Calculated properties

compound; symmetry; method; remark; energy of mixing from ZrTiO4 and HfTiO4 in the P21/m structure [meV/atom]
monoclinic Hf1 O8 Ti2 Zr1; Pm; PET-MAD-S 1.6 (machine-learned potential); doubtful: the cell and its end members may not have kept one structure; 0.202